Calculated properties

When the O-site F dopant in a-In2O3 (at an O site with original In–O bond lengths of 2.12, 2.15, 2.17 and 2.47 Å) is calculated with HSE06 (relaxed in HSE06) (remark: a learned potential made the glass; not checked against measurements; one site in one model; includes a lasting rearrangement of the glass), the Fermi level, counted upwards from the conduction band minimum, at which the ion takes two electrons and parts into a neutral O vacancy and a distant ion (charge +1) is 0.78 eV.

When the Cl_O defect in a-In-Zn-O (In/Zn = 1/5) (on a host O site, original nearest neighbours Zn (2.00 Å), Zn (2.11 Å), In (2.15 Å) and In (2.21 Å)) is calculated with DD-PBE0 (remark: a learned potential made the glass; not checked against measurements; one site in one model; may include the glass's own relaxation), the Fermi level, counted upwards from the conduction band minimum, at which the ion takes two electrons and parts into a neutral O vacancy and a distant ion (charge +1) is 0.25 eV.